DFT results

Calculations on LiTa2O4(AsO4) [P1] with r2SCAN yield a formation energy of -2.5 eV/atom.
With PBE, we obtain for Hf3Zr2IrSb3 [P6_3/mcm] a formation energy of -0.6 eV/atom.
Calculations on Fe2F5·2H2O [Imma] with r²SCAN+U (remark: the magnetic order is undecided) yield a maximum on-site magnetic moment of 4.08 Bohr magnetons, a saturation magnetic polarisation Js of 0.00 T and an E(lowest non-FM order) − E(FM) of -43 meV per magnetic atom. When Fe2F5·2H2O (Imma) is measured, the saturation moment per atom is 0.0923 μB. When Fe2F5(H2O)2 (phase not stated) is measured, the ordered moment is 3.86 μB (for Fe, 30 K, Fe2+, neutron powder diffraction).
Calculations on Ca3FeRhO6 [R-3c] with r²SCAN with spin-orbit coupling, self-consistent yield a self-consistent r2SCAN magnetocrystalline anisotropy constant K of 0.55 MJ/m³ and a self-consistent r2SCAN magnetic anisotropy energy per magnetic atom of 0.444 meV.
With r2SCAN, we obtain for LiTi2V2O6 [C2/m] a density of 4.68 g/cm³ and an atomisation energy per atom of 6.21 eV/atom.
Calculations on palladium triphosphide (PdP3) [Im-3] with r2SCAN yield a calculated band gap Eg of 0.0 eV.
With r2SCAN, we obtain for CaTi2O5 [P-1] a cell volume per atom of 12 Å^3/atom.
With PBEsol, we obtain for MnU2O6 [P4_2/mnm] a density of 8.43 g/cm³.
Calculations on FeThBr6 [C2/c] with r²SCAN+U (remark: the magnetic order is undecided) yield a maximum on-site magnetic moment of 3.66 Bohr magnetons, a saturation magnetic polarisation Js of 0.00 T and an E(lowest non-FM order) − E(FM) of 0.0 meV per magnetic atom.
With r2SCAN, we obtain for cesium tetrachlorochromate(II) (Cs2CrCl4) [Cmce] a conduction band edge spin splitting of 1.60 eV.
With r²SCAN+U, we obtain for CrSi2O5 [Imma] a cell volume per atom of 20 Å^3/atom.
Calculations on beta-chromium(II) diphosphate with r²SCAN+U yield a magnetic moment per atom of 0.0 Bohr magnetons per atom.